Computed values

* LuZrCdTl5 [Pmmm, No. 47]: Eliashberg theory (on r²SCAN's linear response, with PBEsol's spin-orbit correction) electron–phonon coupling constant times mean square phonon energy 45 meV², ω_log (r2SCAN, with any SOC correction) 7.5 meV
* Cu: r2SCAN electron–phonon coupling constant times mean square phonon energy 55 meV², ω_log (r2SCAN, with any SOC correction) 18.7 meV